{"compound": "Cs3TaSe4", "space_group": "I-42m", "method": "DFT (PBEsol)", "electron effective mass [m_e]": 0.86}
{"compound": "B2PAs", "space_group": "I-42d, tetragonal", "system": "uniaxial strain ε = +0.8% along [001]", "method": "TASK", "electron effective mass [m_e]": 0.28}
{"compound": "wurtzite CdS", "system": "uniaxial strain ε = +0.5% along [1-100]", "method": "hybrid DFT (HSE06)", "electron effective mass [m_e]": 0.17, "experiment": "unstrained CdS (hexagonal, P63mc): electron mass = 0.21 m_e"}
{"compound": "Ge3SeTe2", "space_group": "Pmmn, orthorhombic", "method": "DFT (r2SCAN)", "remark": "doubtful", "electron effective mass [m_e]": 0.12}
{"compound": "C6H6AlIO2", "space_group": "P-1", "system": "at 2 GPa", "method": "AK13", "remark": "doubtful", "electron effective mass [m_e]": 5.30}
{"compound": "MnBeTe2", "space_group": "I-42d, tetragonal", "method": "DFT (LDA)", "remark": "doubtful", "electron effective mass [m_e]": 2.34}
{"compound": "SbAs3Te6", "space_group": "P21/m", "system": "+1.2% biaxial strain in the (001) plane", "method": "TM", "electron effective mass [m_e]": 0.22}
{"compound": "2H-WSe2", "space_group": "P63/mmc, hexagonal", "system": "sheared by +1.12% between the [1-100] and [11-20] axes", "method": "DFT (PBEsol)", "remark": "doubtful", "electron effective mass [m_e]": 0.49}
{"compound": "Ruddlesden-Popper Ba2SnO4", "space_group": "I4/mmm", "system": "at 3 GPa", "method": "AM05", "electron effective mass [m_e]": 0.39}
{"compound": "ferroelectric TaLiO3", "system": "sheared by +3.38% between the [0001] and [11-20] axes", "method": "LAK", "electron effective mass [m_e]": 0.92}
{"compound": "fcc Ar", "space_group": "Fm-3m, cubic", "system": "at a pressure of 1.5 GPa", "method": "DFT (LDA)", "electron effective mass [m_e]": 0.52, "experiment": "Ar (solid, Fm-3m) at ambient pressure: electron mass = 0.5 m_e (from Wannier series of Xe impurity, impurity exciton spectra)"}
{"compound": "HfTiMo2O10", "space_group": "P-1", "system": "+0.8% uniaxial strain along [001]", "method": "DFT (r2SCAN)", "electron effective mass [m_e]": 1.17}
{"compound": "CsTl2TaSe4", "space_group": "I-42m", "method": "hybrid DFT (HSE06)", "remark": "doubtful", "electron effective mass [m_e]": 1.11}
{"compound": "GeH3Cl", "space_group": "Cmc21, orthorhombic", "system": "at a pressure of 2 GPa", "method": "rev-vdW-DF2", "electron effective mass [m_e]": 0.48}
{"compound": "In3AlGe4O14", "space_group": "R-3m, rhombohedral", "method": "DFT (r2SCAN)", "electron effective mass [m_e]": 0.24}
{"compound": "α-CdP2", "system": "at a pressure of 1 GPa", "method": "DFT (PBEsol)", "electron effective mass [m_e]": 0.50}